DFT results

double perovskite Ca$_{2}$FeSbO$_{6}$, neutral Vac$_{Ca}$, cell size N$_{atoms}$ = 40 by r2SCAN+rVV10 (remark: not the ground state) → net μ$_{spin}$ per cell 18 μ_B, largest atomic spin magnetic moment 4.023 μ_B
CuSiO$_{3}$ (copper metasilicate) (space group P2$_{1}$/m, #11), Co$_{Cu}$, 1 in every 6 substituted by r2SCAN+rVV10 (remark: not the ground state) → net μ$_{spin}$ per cell 8 μ_B, largest atomic spin magnetic moment 2.688 μ_B
Sr$_{3}$Cu$_{2}$Zn$_{2}$Sb$_{4}$ (space group P$\bar{3}$m1, #164), Ga$_{Zn}$, 1 in every 6 substituted by hybrid DFT (HSE06) (remark: doubtful) → net μ$_{spin}$ per cell 0.499 μ_B, largest atomic spin magnetic moment 0.047 μ_B
HfPtS$_{3}$Se, P$_{Se}$ in a sheet, 16.7% P doping by r2SCAN+D3(BJ) → net μ$_{spin}$ per cell 1 μ_B, largest atomic spin magnetic moment 0.411 μ_B
ZrS$_{3}$ (zirconium trisulfide) (space group P2$_{1}$/m, #11), Fe$_{S}$ (site 1 of 3), 8.33% Fe doping by DFT (LDA) → net μ$_{spin}$ per cell 2 μ_B, largest atomic spin magnetic moment 2.206 μ_B
InAlPSb (space group P1, #1), neutral Vac$_{In}$ (site 2 of 4), cell size N$_{atoms}$ = 32 by EV93 (remark: doubtful: the moment doesn't fit the electron count, so bands are partly filled on this k-mesh) → net μ$_{spin}$ per cell 1.882 μ_B, largest atomic spin magnetic moment 0.226 μ_B
InGaZnO$_{4}$ (IGZO) (space group R3m, #160), Se$_{Ga}$, 1 in every 4 substituted by DFT (r2SCAN) → net μ$_{spin}$ per cell 1 μ_B, largest atomic spin magnetic moment 0.422 μ_B
Sr2PAt (space group R-3m), neutral At-on-Sr antisite, 28-atom cell by mTASK → net μ$_{spin}$ per cell 0.993 μ_B, largest atomic spin magnetic moment 0.246 μ_B
In2Al5P4As3 (space group R3m), neutral In vacancy (site 2 of 2), 42-atom cell by MS1 (remark: doubtful) → net μ$_{spin}$ per cell 0.996 μ_B
BaTiV$_{2}$O$_{8}$ (space group P$\bar{3}$m1, #164), Br$_{O}$ (1-fold site), 1 in every 24 substituted by mBEEF → net μ$_{spin}$ per cell 0.999 μ_B
RaIn$_{2}$P$_{2}$ (space group P6$_{3}$/mmc, #194), neutral In$_{i}$, cell size N$_{atoms}$ = 30 by hybrid DFT (HSE06) (remark: doubtful) → net μ$_{spin}$ per cell 0.500 μ_B, largest atomic spin magnetic moment 0.016 μ_B
Li2FeBr4 (space group Cmmm), Bi substituting for Fe, 1 in 4 by DFT (r2SCAN) → net μ$_{spin}$ per cell 11 μ_B, largest atomic spin magnetic moment 3.409 μ_B
rock salt strontium sulphide, neutral Vac$_{Sr}$, cell size N$_{atoms}$ = 32 by DFT (r2SCAN) (remark: doubtful: the moment doesn't fit the electron count, so bands are partly filled on this k-mesh) → net μ$_{spin}$ per cell 1.811 μ_B, largest atomic spin magnetic moment 0.212 μ_B
H2Cu3O2F4 (space group P21/c), neutral O vacancy, 44-atom cell by r2SCAN+D3(BJ) (remark: not the ground state) → net μ$_{spin}$ per cell 10 μ_B, largest atomic spin magnetic moment 0.743 μ_B
Ba<sub>2</sub>IrO<sub>6</sub>Zn (space group Fm-3m, No. 225), S<sub>O</sub> center, 16.7% S by AM05+U (remark: not the ground state) → net μ$_{spin}$ per cell 2.99 μ_B, largest atomic spin magnetic moment 1.349 μ_B
Zn$_{3}$Ga$_{2}$Si$_{3}$N$_{8}$ (space group Cmm2, #35), neutral Vac$_{N}$ (next to 1 Ga, 1 Si and 2 Zn), cell size N$_{atoms}$ = 32 by DFT-PBEsol (remark: doubtful) → net μ$_{spin}$ per cell 0.333 μ_B, largest atomic spin magnetic moment 0.037 μ_B
Na$_{2}$NiVF$_{7}$ (space group Imma, #74), neutral vanadium-on-nickel antisite defect, cell size N$_{atoms}$ = 44 by r2SCAN+rVV10 (remark: not the ground state) → net μ$_{spin}$ per cell 17 μ_B, largest atomic spin magnetic moment 1.977 μ_B
K$_{2}$TiO$_{3}$ (potassium metatitanate) (space group Cmcm, #63), Sr$_{K}$, 1 in every 12 substituted by DFT (r2SCAN) → net μ$_{spin}$ per cell 1 μ_B, largest atomic spin magnetic moment 0.302 μ_B
InGa$_{6}$AlN$_{8}$ (space group F$\bar{4}$3m, #216), neutral Vac$_{N}$ (next to 3 Ga and 1 In), cell size N$_{atoms}$ = 32 by DFT (LDA) (remark: doubtful: the moment doesn't fit the electron count, so bands are partly filled on this k-mesh) → net μ$_{spin}$ per cell 0.553 μ_B, largest atomic spin magnetic moment 0.050 μ_B
Ba$_{2}$CuSi$_{2}$O$_{7}$ (space group P$\bar{4}$2$_{1}$m, #113), Bi$_{Si}$, 1 in every 8 substituted by PBEsol+U+D3(BJ) → net μ$_{spin}$ per cell 5 μ_B, largest atomic spin magnetic moment 0.728 μ_B
zinc-blende MgSe (space group F-43m), Mo substituting for Mg, 1 in 27 by mTASK → net μ$_{spin}$ per cell 4.007 μ_B, largest atomic spin magnetic moment 3.329 μ_B
Cs$_{2}$AcYS$_{4}$ (space group P2/m, #10), Br$_{S}$ (next to 2 Ac and 1 Y), 1 in every 16 substituted by DFT (r2SCAN) (remark: doubtful) → net μ$_{spin}$ per cell 0.000 μ_B, largest atomic spin magnetic moment 0.000 μ_B
HfGe$_{3}$O$_{8}$ (space group P2/m, #10), neutral Vac$_{Hf}$, cell size N$_{atoms}$ = 48 by DFT-PBEsol (remark: doubtful: the moment doesn't fit the electron count, so bands are partly filled on this k-mesh) → net μ$_{spin}$ per cell 2.666 μ_B, largest atomic spin magnetic moment 0.402 μ_B
BaPdCl$_{4}$ (space group Pbcn, #60), Ag$_{Pd}$, 1 in every 4 substituted by PBEsol+SOC → net μ$_{spin}$ per cell 1.005 μ_B, largest atomic spin magnetic moment 0.333 μ_B, largest absolute orbital contribution to an atom's magnetic moment 0.080 μ_B
CsHgBiF$_{6}$ (space group P312, #149), neutral F$_{i}$, cell size N$_{atoms}$ = 27 by DFT-PBEsol → net μ$_{spin}$ per cell 1 μ_B, largest atomic spin magnetic moment 0.141 μ_B
MgZrGe$_{2}$O$_{7}$ (space group C2, #5), neutral H$_{i}$, cell size N$_{atoms}$ = 33 by rev-vdW-DF2 → net μ$_{spin}$ per cell 1 μ_B, largest atomic spin magnetic moment 0.302 μ_B
ordered In$_{0.25}$Ga$_{0.75}$Se (space group Pmm2, #25), Sb$_{Se}$ (site 2 of 4), 1 in every 16 substituted by r2SCAN+rVV10 (remark: doubtful) → net μ$_{spin}$ per cell 0.188 μ_B, largest atomic spin magnetic moment 0.052 μ_B
tetragonal zircon bismuth orthovanadate (space group I4$_{1}$/amd, #141), Co$_{V}$, 1 in every 6 substituted by PBEsol+SOC (remark: doubtful: the moment doesn't fit the electron count, so bands are partly filled on this k-mesh) → net μ$_{spin}$ per cell 3.307 μ_B, largest atomic spin magnetic moment 1.972 μ_B, largest absolute orbital contribution to an atom's magnetic moment 0.036 μ_B
Li2B2S5 (space group Cmcm), Si substituting for B, 1 in 8 by DFT (r2SCAN) → net μ$_{spin}$ per cell 1 μ_B, largest atomic spin magnetic moment 0.275 μ_B
AgGaSe$_{2}$ (silver gallium diselenide) (space group P$\bar{4}$m2, #115), neutral Ag$_{Se}$, cell size N$_{atoms}$ = 32 by hybrid DFT (HSE06) (remark: doubtful) → net μ$_{spin}$ per cell 0.500 μ_B, largest atomic spin magnetic moment 0.069 μ_B
GaAl$_{5}$P$_{6}$ (space group R3, #146), neutral Vac$_{Al}$ (site 2 of 3), cell size N$_{atoms}$ = 48 by PBEsol+SOC (remark: doubtful: the moment doesn't fit the electron count, so bands are partly filled on this k-mesh) → net μ$_{spin}$ per cell 2.651 μ_B, largest atomic spin magnetic moment 0.223 μ_B, largest absolute orbital contribution to an atom's magnetic moment 0.001 μ_B
rock-salt HfN (space group Fm-3m), Rh substituting for Hf, 1 in 16 by hybrid DFT (HSE06) → net μ$_{spin}$ per cell 2.379 μ_B, largest atomic spin magnetic moment 1.658 μ_B